DFT results

Compound  Case  Functional  Remark  Average formation energy per adsorbate at a coverage of 11.9 nm⁻², relative to gas-phase CH$_4$, H$_2$O and H$_2$ [eV]
adsorbed CH$_3$O on the (10-11) surface of ruthenium  surface cell area 0.93 nm²  r²SCAN+rVV10//rev-vdW-DF2  lies above a mixture of thinner and denser layers in rev-vdW-DF2  1.13